compound & functional & remark & result \\
\hline
I41/amd Sn(110) on Cmcm HfTe5(010) & r2SCAN+rVV10 & - & work of separation 0.281 J/m²; shortest distance across 3.52 Å; contact potential -0.0735 eV \\
film of hexagonal Sr(0001) on hexagonal Hf(0001) & r2SCAN+rVV10 & - & work of separation 1.86 J/m²; shortest distance across 3.32 Å; contact potential -1.75 eV \\
film of tetragonal TaO2(100) on cubic ZnAl2O4(111) & r2SCAN+rVV10 & this method failed a lab check: work of separation & work of separation 1.50 J/m² \\
film of hexagonal NbN(10-10) on bcc Nb(100) & r2SCAN+rVV10 & - & work of separation 3.84 J/m²; shortest distance across 2.04 Å; contact potential 1.85 eV \\